Calculations on the gas-phase reaction CaF2 → CaF + F with a collision-limit estimate on ωB97M(2)//PBE0-D3(BJ) (remark: not checked against measurements) yield a common logarithm of an upper bound on the high-pressure-limit rate constant in s⁻¹ at 200 °C of -46.9, a common logarithm of an upper bound on the high-pressure-limit rate constant in s⁻¹ at 300 °C of -35.9 and a common logarithm of an upper bound on the high-pressure-limit rate constant in s⁻¹ at 400 °C of -28.2. Calculations on the gas-phase reaction RhCp(CO)(py) → RhCp(py) + CO (py: pyridine) with a collision-limit estimate on r2SCAN-D4//PBE0-D3(BJ) (remark: not checked against measurements) yield a common logarithm of an upper bound on the high-pressure-limit rate constant in s⁻¹ at 200 °C of -1.0, a common logarithm of an upper bound on the high-pressure-limit rate constant in s⁻¹ at 300 °C of 2.2 and a common logarithm of an upper bound on the high-pressure-limit rate constant in s⁻¹ at 400 °C of 4.4. Calculations on the gas-phase reaction HfPh(OMe)3 → Hf(OMe)3 + Ph with a collision-limit estimate on r2SCAN-D4//PBE0-D3(BJ) (remark: not checked against measurements) yield a common logarithm of an upper bound on the high-pressure-limit rate constant in s⁻¹ at 200 °C of -16.7, a common logarithm of an upper bound on the high-pressure-limit rate constant in s⁻¹ at 300 °C of -10.2 and a common logarithm of an upper bound on the high-pressure-limit rate constant in s⁻¹ at 400 °C of -5.6. With a collision-limit estimate on ωB97M(2)//PBE0-D3(BJ), we obtain for the gas-phase reaction VI → V + I (remark: not checked against measurements; a ground state's spin is unsure) a common logarithm of an upper bound on the high-pressure-limit rate constant in s⁻¹ at 200 °C of -17.1, a common logarithm of an upper bound on the high-pressure-limit rate constant in s⁻¹ at 300 °C of -11.6 and a common logarithm of an upper bound on the high-pressure-limit rate constant in s⁻¹ at 400 °C of -7.7. Calculations on the gas-phase reaction ZrCl2 → ZrCl + Cl with a collision-limit estimate on ωB97M-V//PBE0-D3(BJ) (remark: not checked against measurements; a ground state's spin is unsure; spin-orbit coupling is treated only roughly) yield a common logarithm of an upper bound on the high-pressure-limit rate constant in s⁻¹ at 200 °C of -41.8, a common logarithm of an upper bound on the high-pressure-limit rate constant in s⁻¹ at 300 °C of -31.7 and a common logarithm of an upper bound on the high-pressure-limit rate constant in s⁻¹ at 400 °C of -24.7. With a collision-limit estimate on ωB97M(2)//PBE0-D3(BJ), we obtain for the gas-phase reaction RuCpH(CO)2 → RuCpH(CO) + CO (remark: not checked against measurements) a common logarithm of an upper bound on the high-pressure-limit rate constant in s⁻¹ at 200 °C of -8.8, a common logarithm of an upper bound on the high-pressure-limit rate constant in s⁻¹ at 300 °C of -4.1 and a common logarithm of an upper bound on the high-pressure-limit rate constant in s⁻¹ at 400 °C of -0.8. Calculations on the gas-phase reaction B(OSiMe3)3 → B(OSiMe3)2 + OSiMe3 with a collision-limit estimate on r2SCAN-D4//PBE0-D3(BJ) (remark: not checked against measurements) yield a common logarithm of an upper bound on the high-pressure-limit rate constant in s⁻¹ at 200 °C of -43.8, a common logarithm of an upper bound on the high-pressure-limit rate constant in s⁻¹ at 300 °C of -32.3 and a common logarithm of an upper bound on the high-pressure-limit rate constant in s⁻¹ at 400 °C of -24.3. With a collision-limit estimate on r2SCAN-D4//PBE0-D3(BJ), we obtain for the gas-phase reaction InCl2(NEtMe) → InCl(NEtMe) + Cl (remark: not checked against measurements) a common logarithm of an upper bound on the high-pressure-limit rate constant in s⁻¹ at 200 °C of -20.9, a common logarithm of an upper bound on the high-pressure-limit rate constant in s⁻¹ at 300 °C of -14.1 and a common logarithm of an upper bound on the high-pressure-limit rate constant in s⁻¹ at 400 °C of -9.3. Calculations on the gas-phase reaction [AlCl2(NMe2)]2 → 2 AlCl2(NMe2) with a collision-limit estimate on ωB97M(2)//PBE0-D3(BJ) (remark: not checked against measurements) yield a common logarithm of an upper bound on the high-pressure-limit rate constant in s⁻¹ at 200 °C of -9.9, a common logarithm of an upper bound on the high-pressure-limit rate constant in s⁻¹ at 300 °C of -4.6 and a common logarithm of an upper bound on the high-pressure-limit rate constant in s⁻¹ at 400 °C of -0.9. With a collision-limit estimate on ωB97M-V//PBE0-D3(BJ), we obtain for the gas-phase reaction SbH2Et → SbH2 + Et (remark: not checked against measurements) a common logarithm of an upper bound on the high-pressure-limit rate constant in s⁻¹ at 200 °C of -5.5, a common logarithm of an upper bound on the high-pressure-limit rate constant in s⁻¹ at 300 °C of -1.3 and a common logarithm of an upper bound on the high-pressure-limit rate constant in s⁻¹ at 400 °C of 1.7. Calculations on the gas-phase reaction B(OiPr)3 → B(OiPr)2 + OiPr with a collision-limit estimate on CCSD(T)//PBE0-D3(BJ) (remark: not checked against measurements) yield a common logarithm of an upper bound on the high-pressure-limit rate constant in s⁻¹ at 200 °C of -42.2, a common logarithm of an upper bound on the high-pressure-limit rate constant in s⁻¹ at 300 °C of -31.1 and a common logarithm of an upper bound on the high-pressure-limit rate constant in s⁻¹ at 400 °C of -23.3. With a collision-limit estimate on PBE0-D3(BJ), we obtain for the gas-phase reaction SnH2(thf) → SnH2 + THF (thf: tetrahydrofuran) (remark: not checked against measurements) a common logarithm of an upper bound on the high-pressure-limit rate constant in s⁻¹ at 200 °C of 9.2, a common logarithm of an upper bound on the high-pressure-limit rate constant in s⁻¹ at 300 °C of 10.5 and a common logarithm of an upper bound on the high-pressure-limit rate constant in s⁻¹ at 400 °C of 11.4. Calculations on the gas-phase reaction PMe2(iPr) → PMe2 + iPr with a collision-limit estimate on CCSD(T)//PBE0-D3(BJ) (remark: not checked against measurements) yield a common logarithm of an upper bound on the high-pressure-limit rate constant in s⁻¹ at 200 °C of -11.7, a common logarithm of an upper bound on the high-pressure-limit rate constant in s⁻¹ at 300 °C of -6.2 and a common logarithm of an upper bound on the high-pressure-limit rate constant in s⁻¹ at 400 °C of -2.3. With a collision-limit estimate on CCSD(T)//PBE0-D3(BJ), we obtain for the gas-phase reaction ScCp2Me → ScCp2 + Me (remark: not checked against measurements) a common logarithm of an upper bound on the high-pressure-limit rate constant in s⁻¹ at 200 °C of -11.2, a common logarithm of an upper bound on the high-pressure-limit rate constant in s⁻¹ at 300 °C of -6.1 and a common logarithm of an upper bound on the high-pressure-limit rate constant in s⁻¹ at 400 °C of -2.5. Calculations on the gas-phase reaction GeH3(OSiMe3) → GeH3 + OSiMe3 with a collision-limit estimate on ωB97M-V//PBE0-D3(BJ) (remark: not checked against measurements) yield a common logarithm of an upper bound on the high-pressure-limit rate constant in s⁻¹ at 200 °C of -28.9, a common logarithm of an upper bound on the high-pressure-limit rate constant in s⁻¹ at 300 °C of -20.7 and a common logarithm of an upper bound on the high-pressure-limit rate constant in s⁻¹ at 400 °C of -14.9. With a collision-limit estimate on PBE0-D3(BJ), we obtain for the gas-phase reaction GaH → Ga + H (remark: not checked against measurements) a common logarithm of an upper bound on the high-pressure-limit rate constant in s⁻¹ at 200 °C of -14.0, a common logarithm of an upper bound on the high-pressure-limit rate constant in s⁻¹ at 300 °C of -8.9 and a common logarithm of an upper bound on the high-pressure-limit rate constant in s⁻¹ at 400 °C of -5.3. With a collision-limit estimate on ωB97M-V//PBE0-D3(BJ), we obtain for the gas-phase reaction Sn(CF3)Cl3 → SnCl3 + CF3 (remark: not checked against measurements) a common logarithm of an upper bound on the high-pressure-limit rate constant in s⁻¹ at 200 °C of -7.2, a common logarithm of an upper bound on the high-pressure-limit rate constant in s⁻¹ at 300 °C of -2.6 and a common logarithm of an upper bound on the high-pressure-limit rate constant in s⁻¹ at 400 °C of 0.7. Calculations on the gas-phase reaction AlMe2(O2CH) → AlMe2 + O2CH with a collision-limit estimate on ωB97M(2)//PBE0-D3(BJ) (remark: not checked against measurements) yield a common logarithm of an upper bound on the high-pressure-limit rate constant in s⁻¹ at 200 °C of -45.2, a common logarithm of an upper bound on the high-pressure-limit rate constant in s⁻¹ at 300 °C of -33.9 and a common logarithm of an upper bound on the high-pressure-limit rate constant in s⁻¹ at 400 °C of -26.0. With a collision-limit estimate on CCSD(T)//PBE0-D3(BJ), we obtain for the gas-phase reaction InF3(NCMe) → InF3 + MeCN (NCMe: acetonitrile) (remark: not checked against measurements) a common logarithm of an upper bound on the high-pressure-limit rate constant in s⁻¹ at 200 °C of 4.7, a common logarithm of an upper bound on the high-pressure-limit rate constant in s⁻¹ at 300 °C of 6.8 and a common logarithm of an upper bound on the high-pressure-limit rate constant in s⁻¹ at 400 °C of 8.3. With a collision-limit estimate on CCSD(T)//PBE0-D3(BJ), we obtain for the gas-phase reaction Hf(SiCl3)(NMe2)3 → Hf(NMe2)3 + SiCl3 (remark: not checked against measurements) a common logarithm of an upper bound on the high-pressure-limit rate constant in s⁻¹ at 200 °C of -18.2, a common logarithm of an upper bound on the high-pressure-limit rate constant in s⁻¹ at 300 °C of -11.5 and a common logarithm of an upper bound on the high-pressure-limit rate constant in s⁻¹ at 400 °C of -6.8. Calculations on the gas-phase reaction PtCl2(tmeda) → PtCl(tmeda) + Cl (tmeda: tetramethylethylenediamine) with a collision-limit estimate on r2SCAN-D4//PBE0-D3(BJ) (remark: not checked against measurements) yield a common logarithm of an upper bound on the high-pressure-limit rate constant in s⁻¹ at 200 °C of -25.3, a common logarithm of an upper bound on the high-pressure-limit rate constant in s⁻¹ at 300 °C of -17.8 and a common logarithm of an upper bound on the high-pressure-limit rate constant in s⁻¹ at 400 °C of -12.5. Calculations on the gas-phase reaction Ru(iPr-fmd)3 → Ru(iPr-fmd)2 + iPr-fmd (iPr-fmd: N,N'-diisopropylformamidinato) with a collision-limit estimate on r2SCAN-D4//PBE0-D3(BJ) (remark: not checked against measurements) yield a common logarithm of an upper bound on the high-pressure-limit rate constant in s⁻¹ at 200 °C of -8.4, a common logarithm of an upper bound on the high-pressure-limit rate constant in s⁻¹ at 300 °C of -3.1 and a common logarithm of an upper bound on the high-pressure-limit rate constant in s⁻¹ at 400 °C of 0.7. Calculations on the gas-phase reaction Ti(NMe2)3(dmae) → Ti(NMe2)3 + dmae (dmae: 2-dimethylaminoethoxo) with a collision-limit estimate on ωB97M(2)//PBE0-D3(BJ) (remark: not checked against measurements) yield a common logarithm of an upper bound on the high-pressure-limit rate constant in s⁻¹ at 200 °C of -29.1, a common logarithm of an upper bound on the high-pressure-limit rate constant in s⁻¹ at 300 °C of -20.3 and a common logarithm of an upper bound on the high-pressure-limit rate constant in s⁻¹ at 400 °C of -14.2. Calculations on the gas-phase reaction Ca(dmamp)2 → Ca(dmamp) + dmamp (dmamp: 1-dimethylamino-2-methyl-2-propoxo) with a collision-limit estimate on PBE0-D3(BJ) (remark: not checked against measurements) yield a common logarithm of an upper bound on the high-pressure-limit rate constant in s⁻¹ at 200 °C of -26.5, a common logarithm of an upper bound on the high-pressure-limit rate constant in s⁻¹ at 300 °C of -18.3 and a common logarithm of an upper bound on the high-pressure-limit rate constant in s⁻¹ at 400 °C of -12.4. With a collision-limit estimate on CCSD(T)//PBE0-D3(BJ), we obtain for the gas-phase reaction GaF(OH)2 → GaF(OH) + OH (remark: not checked against measurements) a common logarithm of an upper bound on the high-pressure-limit rate constant in s⁻¹ at 200 °C of -28.9, a common logarithm of an upper bound on the high-pressure-limit rate constant in s⁻¹ at 300 °C of -20.7 and a common logarithm of an upper bound on the high-pressure-limit rate constant in s⁻¹ at 400 °C of -14.9. With a collision-limit estimate on CCSD(T)//PBE0-D3(BJ), we obtain for the gas-phase reaction Bi(iPr)Cl2 → BiCl2 + iPr (remark: not checked against measurements) a common logarithm of an upper bound on the high-pressure-limit rate constant in s⁻¹ at 200 °C of -2.5, a common logarithm of an upper bound on the high-pressure-limit rate constant in s⁻¹ at 300 °C of 1.3 and a common logarithm of an upper bound on the high-pressure-limit rate constant in s⁻¹ at 400 °C of 4.0. Calculations on the gas-phase reaction PbH3 → PbH2 + H with a collision-limit estimate on r2SCAN-D4//PBE0-D3(BJ) (remark: not checked against measurements) yield a common logarithm of an upper bound on the high-pressure-limit rate constant in s⁻¹ at 200 °C of 0.0, a common logarithm of an upper bound on the high-pressure-limit rate constant in s⁻¹ at 300 °C of 2.8 and a common logarithm of an upper bound on the high-pressure-limit rate constant in s⁻¹ at 400 °C of 4.8. Calculations on the gas-phase reaction GeMe3(NHEt) → GeMe3 + NHEt with a collision-limit estimate on ωB97M(2)//PBE0-D3(BJ) (remark: not checked against measurements) yield a common logarithm of an upper bound on the high-pressure-limit rate constant in s⁻¹ at 200 °C of -19.5, a common logarithm of an upper bound on the high-pressure-limit rate constant in s⁻¹ at 300 °C of -12.7 and a common logarithm of an upper bound on the high-pressure-limit rate constant in s⁻¹ at 400 °C of -8.0. With a collision-limit estimate on ωB97M(2)//PBE0-D3(BJ), we obtain for the gas-phase reaction GaMe(NH2)2 → GaMe(NH2) + NH2 (remark: not checked against measurements; a structure keeps a stray imaginary mode) a common logarithm of an upper bound on the high-pressure-limit rate constant in s⁻¹ at 200 °C of -24.6, a common logarithm of an upper bound on the high-pressure-limit rate constant in s⁻¹ at 300 °C of -17.2 and a common logarithm of an upper bound on the high-pressure-limit rate constant in s⁻¹ at 400 °C of -12.0. With a collision-limit estimate on ωB97M(2)//PBE0-D3(BJ), we obtain for the gas-phase reaction [Pb(OMe)2]2 → 2 Pb(OMe)2 (remark: not checked against measurements) a common logarithm of an upper bound on the high-pressure-limit rate constant in s⁻¹ at 200 °C of 0.4, a common logarithm of an upper bound on the high-pressure-limit rate constant in s⁻¹ at 300 °C of 3.7 and a common logarithm of an upper bound on the high-pressure-limit rate constant in s⁻¹ at 400 °C of 6.1. Calculations on the gas-phase reaction In(triaz) → In + triaz (triaz: 1,3-diisopropyltriazenido) with a collision-limit estimate on CCSD(T)//PBE0-D3(BJ) (remark: not checked against measurements; spin-orbit coupling is treated only roughly; the program warned about an electronic state) yield a common logarithm of an upper bound on the high-pressure-limit rate constant in s⁻¹ at 200 °C of -20.1, a common logarithm of an upper bound on the high-pressure-limit rate constant in s⁻¹ at 300 °C of -13.6 and a common logarithm of an upper bound on the high-pressure-limit rate constant in s⁻¹ at 400 °C of -9.1. Calculations on the gas-phase reaction Rh(acac)(chd) → Rh(chd) + acac (acac: acetylacetonato, chd: 1,3-cyclohexadiene) with a collision-limit estimate on ωB97M-V//PBE0-D3(BJ) (remark: not checked against measurements; unsure, as CCSD(T) disagrees; a structure keeps a stray imaginary mode) yield a common logarithm of an upper bound on the high-pressure-limit rate constant in s⁻¹ at 200 °C of -25.8, a common logarithm of an upper bound on the high-pressure-limit rate constant in s⁻¹ at 300 °C of -17.5 and a common logarithm of an upper bound on the high-pressure-limit rate constant in s⁻¹ at 400 °C of -11.7.